Computed values

compound	symmetry	case	method	remark	principal ²⁹Si hyperfine value (smallest in size) [MHz]	principal ²⁹Si hyperfine value (middle in size) [MHz]	principal ²⁹Si hyperfine value (largest in size) [MHz]
diamond cubic silicon	#227	substitutional gallium impurity adjacent to interstitial iron, charge +1, spin 2, about Cs symmetry, nucleus: Si with 3 Si at 2.35 to 2.37 Å, 1 Ga at 2.44 Å and 1 Fe at 2.81 Å, 2.81 Å from the atom with the most spin	HSE06 hybrid DFT	the isotropic part lacks core polarization	-7.84	-8.43	-10.8